{"formula": "amorphous 78SnO2–9.9Ga2O3–12.1WO3 (mol%)", "xc": "r²SCAN with HSE06's shift", "remark": "a learned potential made the glass", "calculated Tauc gap [eV]": 3.01, "refractive index at 633 nm": 2.056}
{"formula": "a-HfYON (24 at.% Hf, 13.5 at.% Y, 51.3 at.% O and 11.3 at.% N)", "xc": "r²SCAN with HSE06's shift", "remark": "a learned potential made the glass", "calculated Tauc gap [eV]": 3.96, "refractive index at 633 nm": 2.174}
{"formula": "amorphous tantalum magnesium hafnium oxide (Ta0.51Mg0.25Hf0.24O2.005)", "xc": "r²SCAN with HSE06's shift", "remark": "a learned potential made the glass", "calculated Tauc gap [eV]": 4.83, "refractive index at 633 nm": 2.059}
{"formula": "a-Ge-Ti-Hf-O (cation ratio Ge:Ti:Hf = 52:30:18)", "xc": "r²SCAN with HSE06's shift", "remark": "a learned potential made the glass", "calculated Tauc gap [eV]": 4.42, "refractive index at 633 nm": 1.929}
{"formula": "amorphous aluminum yttrium silicon oxide (Al0.5Y0.26Si0.24O1.62)", "xc": "r²SCAN with HSE06's shift", "remark": "a learned potential made the glass", "calculated Tauc gap [eV]": 6.11, "refractive index at 633 nm": 1.723}
{"formula": "a-La-Hf-O (cation ratio La:Hf = 80:20)", "xc": "r²SCAN with HSE06's shift", "remark": "a learned potential made the glass", "calculated Tauc gap [eV]": 5.12, "refractive index at 633 nm": 2.072}
{"formula": "amorphous As26Ge20P14Te40", "xc": "r²SCAN with HSE06's shift", "remark": "a learned potential made the glass; this method failed a lab check: Tauc gap, between like materials", "calculated Tauc gap [eV]": 0.513}
{"formula": "a-Ge-Te-Se-As (27 at.% Te, 14 at.% Se and 11 at.% As, balance Ge)", "xc": "r²SCAN with HSE06's shift", "remark": "a learned potential made the glass; this method failed a lab check: Tauc gap, between like materials", "calculated Tauc gap [eV]": 0.379}
{"formula": "amorphous hafnium strontium zirconium oxide (Hf0.7Sr0.19Zr0.11O1.81)", "xc": "r²SCAN with HSE06's shift", "remark": "a learned potential made the glass", "calculated Tauc gap [eV]": 5.52, "refractive index at 633 nm": 2.012}
{"formula": "amorphous 71.1SnO2–17.8SiO2–5.6Ga2O3–5.6In2O3 (mol%)", "xc": "r²SCAN with HSE06's shift", "remark": "a learned potential made the glass", "calculated Tauc gap [eV]": 2.72, "refractive index at 633 nm": 1.953}
{"formula": "amorphous La60Ta21Ti19 oxide", "xc": "r²SCAN with HSE06's shift", "remark": "a learned potential made the glass", "calculated Tauc gap [eV]": 4.77, "refractive index at 633 nm": 2.110}
{"formula": "a-Zr-Si-Ti-O (cation ratio Zr:Si:Ti = 70:20:10)", "xc": "r²SCAN with HSE06's shift", "remark": "a learned potential made the glass", "calculated Tauc gap [eV]": 4.71, "refractive index at 633 nm": 2.052}
{"formula": "a-Si-Sr-O (cation ratio Si:Sr = 93:7)", "xc": "r²SCAN with HSE06's shift", "remark": "a learned potential made the glass", "calculated Tauc gap [eV]": 7.27, "refractive index at 633 nm": 1.482}
{"formula": "amorphous Ge53Hf47 oxide", "xc": "r²SCAN with HSE06's shift", "remark": "a learned potential made the glass", "calculated Tauc gap [eV]": 5.00, "refractive index at 633 nm": 1.889}
{"formula": "amorphous indium tin aluminum oxide (In0.41Sn0.37Al0.22O1.685)", "xc": "r²SCAN with HSE06's shift", "remark": "a learned potential made the glass", "calculated Tauc gap [eV]": 2.51, "refractive index at 633 nm": 2.012}
{"formula": "amorphous aluminum lanthanum magnesium titanium oxide (Al0.58La0.16Mg0.14Ti0.12O1.49)", "xc": "r²SCAN with HSE06's shift", "remark": "a learned potential made the glass", "calculated Tauc gap [eV]": 4.75, "refractive index at 633 nm": 1.821}